Si7C2Ge5 [C2, monoclinic], gallium at the silicon position (GaSi) (site 4 of 4), substitution level 1/21 by r²SCAN → theoretical widest gap in the density of states around EF 0.578 eV, theoretical energy separation between the highest filled and lowest empty states 0.000 eV
Sc4CS3 [I4/mmm, tetragonal], chlorine at the sulfur position (ClS) (site 2 of 2), substitution level 1/12 by HSE06 → substitution energy 1.81 eV
SnZn2As3 [Cc, monoclinic], neutral tin vacancy defect (VSn), 36-atom supercell, referenced to the pure elements by HSE06 (remark: doubtful: it includes the strain energy of another functional's geometry) → formation energy 0.75 eV
Co5Rh3Ru4 [P3m1, trigonal] by r²SCAN → cell parameter a 2.649 Å, c 24.92 Å
Mo2Ta2Se7Te [Pm, monoclinic], neutral selenium antisite on the molybdenum site (SeMo) (next to 5 Se and 1 Te), supercell size: 24 atoms by HISS → DOS near EF (about ±0.4 eV) 0.274 states/eV per atom
Zn3LiRu2Zr6 [I4mm, tetragonal] by PET-OMAD-S (machine-learned potential) → volume 17.5 Å^3/atom
TlK2Br3(010) surface [Immm, orthorhombic], film thickness 9.8 Å by HSE06 → theoretical lowest direct bandgap 4.701 eV
AlTlAgCuS4 [I-4, tetragonal] by MACE-MPA-0+D3(BJ) (machine-learned potential) → elastic tensor component C44 25.61 GPa, Γ-point frequency of the computational cell's topmost phonon branch 411.6 cm⁻¹, energy of mixing ΔE_mix (reference states: Ag2TlAlS4 and Cu2TlAlS4, both in space group I-4) -2.990 meV atom⁻¹, polycrystalline Poisson's ratio ν (Hill average) 0.383, polycrystalline P-wave velocity 4.149 km/s, transverse wave speed cT in a polycrystalline solid 1.805 km/s
IrMoNbZr [F-43m, cubic] by HSE06 → E_f -0.56 eV per atom
NiY2Mg [P4/mmm, tetragonal], aluminum at the nickel position (AlNi), 12.5% Al doping by r²SCAN → DOS near EF (about ±0.4 eV) 0.691 states/eV per atom
Y5S6 [C2/m, monoclinic] by r²SCAN → DOS near EF (about ±0.4 eV) 0.351 states/eV per atom
Ga2AuMg2 [C2/m, monoclinic], mercury at the gold position (HgAu), substitution level 1/6 by PBEsol → DOS near EF (about ±0.4 eV) 0.304 states/eV per atom
AgPdZrMg [F-43m, cubic] by LDA → DOS near EF (about ±0.2 eV) 0.798 states/eV per atom, average vF 3.952 10⁵ m/s
CuCo3Nb2(010) surface [Ama2, orthorhombic], film thickness 12.3 Å by PBEsol → DOS near EF (about ±0.2 eV) 1.331 states/eV per atom, electron spin polarization in an energy window around EF -2.92 %, highest spin magnetic moment among all atomic sites 1.086 μB
Ti4AuC2Sb [P-6m2] by PBEsol (remark: without LO-TO splitting) → highest optical phonon frequency at Γ 618 cm⁻¹
MoSnSe4, nanosheet by SCAN+rVV10 → theoretical energy separation between the highest filled and lowest empty states 0.000 eV
Mn2Ge(10-10) surface [P-62m, hexagonal], film thickness 5.6 Å by PBEsol → net magnetic moment μ 1.86 μ_B/atom
BaSrAgBi [F-43m], (110) surface, 8.6 Å film by HSEsol → theoretical band gap 0.17 eV
Mg2Pd2Ga3, (001) film, about 12 Å thick (on the ordered crystal's own axes), with Zn for the outermost Ga by HSE06 → theoretical band gap 0.00 eV
Sc6O4N [C2, monoclinic] by PBEsol → bulk modulus K 167 GPa
HfCu2Se3(110) surface [C2/m, monoclinic], film thickness 11.2 Å by HSE06 → theoretical band gap 1.73 eV
Ga2Au8Sc(001) surface [C2/m, monoclinic], film thickness 6.5 Å by PET-OMat-S (machine-learned potential) → surface energy σ 0.65 J m⁻²
PtSn2Zr2S10 [P-3m1, trigonal], scandium at the zirconium position (ScZr), substitution level 1/6 by r²SCAN+D3(BJ) → cell parameter a 3.639 Å, c 28.28 Å, avg. dopant–NN distance (6 neighbors) 2.557 Å, relative change in mean atomic volume -1.428 %
ZnBeTe2 [P-4m2, tetragonal], neutral hydrogen interstitial (H_i), 32-atom supercell, referenced to the pure elements by PBEsol → formation energy 1.73 eV
Sr2CeO4 [Pbam], (100) surface, 6.1 Å film by r²SCAN → theoretical band gap 2.31 eV
Ag2YSr2 [P4/mbm, tetragonal], cadmium at the silver position (CdAg), substitution level 1/12 by r²SCAN → substitution energy 0.01 eV
Cu3Ag7(101) surface [P4/mmm, tetragonal], film thickness 8.5 Å by PBEsol → DOS near EF (about ±0.2 eV) 0.330 states/eV per atom
CrLiCs2Br6 [P-3m1, trigonal] by SevenNet-0 (machine-learned potential) → bulk modulus K 11 GPa
NiAg2Cu4 [R3m] by PBEsol → minimum optical phonon frequency ω_min at the Γ point (imaginary modes negative) 41.84 cm⁻¹
BiHfCaSrO6 [Cm, monoclinic] by r²SCAN (remark: doubtful: the average over energy may be far from the value at the Fermi level itself, and can even change the other way) → DOS near EF (about ±0.4 eV) 0.213 states/eV per atom
ZrPdGe [Pnma], (001) surface, 11.5 Å film by PBEsol → surface energy σ 2.37 J m⁻²
V [Pm-3n], (001) surface, 8.9 Å film by HSE06 → DOS near EF (about ±0.2 eV) 0.850 states/eV per atom